First-principles data

With HSE06 hybrid DFT, we obtain for BeAg2SnTe4 [I-42m] a formation enthalpy of -0.3 eV per atom. Calculations on In2Al2Sb3As [R3m] with DFT (PBEsol) yield a formation enthalpy of -0.1 eV per atom. Calculations on Hf2Pd [I4/mmm, no. 139] with r2SCAN-L yield a formation enthalpy of -0.5 eV per atom. With SG4, we obtain for CdMg2Se3 [Immm] a formation enthalpy of -1.0 eV per atom. With PET-MAD-S 1.6+D3(BJ) (machine-learned potential), we obtain for As2S2Se [R-3m, no. 166] a formation enthalpy of -0.1 eV per atom. Calculations on Na4AgF4Br [Cm, no. 8] with HSE06 hybrid DFT yield a formation enthalpy of -2.2 eV per atom. Calculations on Pb2CGe [P-4m2, no. 115] with HSE06 hybrid DFT (remark: doubtful: it includes the strain energy of another functional's geometry) yield a formation enthalpy of 1.0 eV per atom. With PET-MAD-S 1.6+D3(BJ) (machine-learned potential), we obtain for Sb4Se4Br3Cl [Cm] a formation enthalpy of -0.6 eV per atom. With TM, we obtain for KTaF6 [R-3, no. 148] a formation enthalpy of -3.2 eV per atom. With TM, we obtain for ScInS2 [R-3m, no. 166] a formation enthalpy of -1.4 eV per atom. Calculations on Sr3Ga2SnSi [Imm2, no. 44] with r2SCAN+SOC yield a formation enthalpy of -0.6 eV per atom. With r2SCAN meta-GGA, we obtain for Sc2InYN4 [P4mm, no. 99] a formation enthalpy of -1.5 eV per atom. Calculations on TiSeTe [P63mc, no. 186] with rVV10 yield a formation enthalpy of -0.9 eV per atom. Calculations on LiTiPtGa [F-43m, no. 216] with DFT (PBEsol) yield a formation enthalpy of -0.8 eV per atom. Calculations on In2Al2P3Sb [Pmm2, no. 25] with PET-OMat-S+D3(BJ) (machine-learned potential) yield a formation enthalpy of -0.2 eV per atom. With rSCAN, we obtain for Sr2ScRuO6 [Fm-3m, no. 225] (remark: not the ground state) a formation enthalpy of -2.8 eV per atom. With DFT-LDA, we obtain for Cs2Na2OI2 [I4/mmm] (remark: doubtful: it includes the strain energy of another functional's geometry) a formation enthalpy of -1.5 eV per atom. Calculations on Mg3ZnS2Se2 [R3m] with r2SCAN+D3(BJ) yield a formation enthalpy of -1.4 eV per atom. With MS1, we obtain for Zn2Al2O5 [Ima2] a formation enthalpy of -2.3 eV per atom. With mBEEF, we obtain for Sr2Mg2HfScPt4 [C222, no. 21] a formation enthalpy of -0.9 eV per atom. Calculations on In2GaAl2P5 [I-4m2] with DFT-LDA yield a formation enthalpy of -0.4 eV per atom. Calculations on K4SSe [R-3m, no. 166] with DFT-LDA (remark: doubtful: it includes the strain energy of another functional's geometry) yield a formation enthalpy of -1.1 eV per atom. With optB88-vdW, we obtain for InSb3STe2Se3 [Cm] (remark: doubtful: it includes the strain energy of another functional's geometry) a formation enthalpy of -0.3 eV per atom. Calculations on NbV2Fe3Ir3Ni3 [P-1, no. 2] with DFT (PBEsol) (remark: doubtful) yield a formation enthalpy of -0.3 eV per atom. Calculations on CaIr2SiP [I4mm, no. 107] with r2SCAN meta-GGA yield a formation enthalpy of -1.0 eV per atom. Calculations on La3ZnCd [Cmcm, no. 63] with SOGGA yield a formation enthalpy of -0.2 eV per atom. With r2SCAN+D3(BJ), we obtain for H5NBr2 [Imm2] a formation enthalpy of -0.6 eV per atom. With SG4, we obtain for Ca2AuZn3 [R-3m, no. 166] a formation enthalpy of -0.4 eV per atom. With RPA@r2SCAN, we obtain for Hf2Rh2AsP [P-4m2, no. 115] a formation enthalpy of -1.0 eV per atom. Calculations on Au2Ag [I4/mmm, no. 139] with AM05 yield a formation enthalpy of 0.0 eV per atom. Calculations on AgTlTe [P4/nmm, no. 129] with rMS-RPBEl (remark: doubtful: it includes the strain energy of another functional's geometry) yield a formation enthalpy of -0.2 eV per atom. As measured, AgTlTe (Pnma) has a formation enthalpy of -62.8 kJ/mol (298 K, EMF). Calculations on Ge4Si [I4/mmm, no. 139] with DFT (PBEsol) yield a formation enthalpy of 0.3 eV per atom.